Calculated properties

When rhombohedral K4UNp3S8 (R-3m, rhombohedral) is calculated with r2SCAN+rVV10, the mean Bader charge (K) is 0.80 e, the mean Bader charge (U) is 1.95 e, the mean Bader charge (Np) is 1.86 e and the mean Bader charge (S) is -1.34 e.